First-principles data

Sr2SeBr2 (#166), ultrathin sheet, 1 layer; vdW-DF-C09; cleavage energy Ecl 0.24 J m-2
NbMo4Cr (P4/mmm), (110) surface, 8.8 Å film; DFT (r2SCAN); DOS within ~0.2 eV of EF 0.802 states/eV per atom
SiN (silicon mononitride) (#58); DFT (r2SCAN); cell volume per atom 12.5 Å3/atom
Ta2Si (I4/mcm), Cd substituting for Ta, 1 in 16; MS-PBEl (remark: doubtful: it includes the strain energy of another functional's geometry); substitution energy E_sub 2.35 eV
Rb2ZrCl4Br2 (C2/m), Y substituting for Zr, 1 in 4; DFT-PBEsol (remark: doubtful); substitution energy E_sub 1.05 eV
Y8PtSe3S4 (#166), neutral yttrium vacancy defect (next to 3 S and 3 Se), 64-atom cell; hybrid DFT (HSE06); DOS within ~0.4 eV of EF 0.356 states/eV per atom
Ba4Pd3 (#220), neutral barium vacancy defect, 28-atom cell, Ba-rich; hybrid DFT (HSE06) (remark: doubtful: it includes the strain energy of another functional's geometry); defect formation energy 1.47 eV
Hf6Al2N (Fm-3m), neutral H interstitial, 36-atom cell, from the pure elements; r2SCAN+SOC (remark: doubtful: it includes the strain energy of another functional's geometry); defect formation energy -0.47 eV